Simulation summary

zinc blende germanium carbide / r2SCAN / maximum phonon frequency at Γ (simulation cell): 671.8 1/cm
EuRhGa (P4/nmm) / MACE-MPA-0 (machine-learned potential) (remark: without LO-TO splitting) / ω_max(Γ): 202 1/cm
tetragonal Y2VAsO8 (I-4m2) / HSE06+BSE / Eb (lowest direct exciton): 1.702 eV / lowest bright exciton energy: 3.797 eV / n(589 nm) with excitonic effects: 1.994
rhombohedral ordered Sn0.8Ge0.2Se (R-3m) / MACE-MPA-0 (machine-learned potential) / c44: 36.61 GPa / Poisson's ratio (Voigt–Reuss–Hill average): 0.313 / polycrystalline longitudinal sound velocity: 3.639 km/s / polycrystalline transverse sound velocity: 1.898 km/s / Debye characteristic temperature from elastic data: 211.9 K
orthorhombic FeCd2 (Cmcm) / LDA / total magnetic moment per atom: 0.80 μ_B/atom
orthorhombic Ag2SnSe3 (Imm2) / PBEsol / Debye characteristic temperature from elastic data: 163.5 K
LaTaN2O (Pmc21) / r2SCAN / a-axis lattice constant: 4.083 angstrom / cell length b: 5.685 angstrom / lattice constant c: 5.745 angstrom / crystallographic density Dx: 9.061 g/cc / avg. NN distance rNN: 2.077 angstrom
rhombohedral NbV2C2 (R-3m) / AM05 / average volume per atom: 10.9 Å³ per atom